Simulation summary

1. HgTe$_5$Zn$_4$ in R3m, No. 160, at 0.5 GPa: PET-OMat-S (machine-learned potential) softest optical mode frequency at q = 0 (negative if unstable) 21.34 cm-1
2. Be$_2$BrCl$_5$Cs$_2$ in Cm, No. 8: DFT (r2SCAN) calculated E$_g$ 6.16 eV
3. GaKSi in P6$_3$/mmc, No. 194: r2SCAN+D3(BJ) heat of formation -0.18 eV/atom
4. BrHIIn in R3m, No. 160: DFT (LDA) (remark: without LO-TO splitting) top zone-centre optical mode 755 cm-1
5. CoCu$_2$In$_2$ in P3m1, No. 156, at 16 GPa: HSE12s calculated E$_g$ 0.00 eV
6. BaMgTiSe4 in P4/nbm: hybrid DFT (HSE06) calculated E$_g$ 2.86 eV
7. GaN$_6$Sc$_5$ in P2/m, No. 10: MACE-MPA-0 (machine-learned potential) (remark: without LO-TO splitting) top zone-centre optical mode 640 cm-1
8. cadmium cyanamide (CdCN$_2$) in R$\bar{3}$m, No. 166, +3.6% shear strain between [11-20] and [1-100]: DFT (r2SCAN) strain-induced change in total energy 1.602 meV per atom, τ 1.079 GPa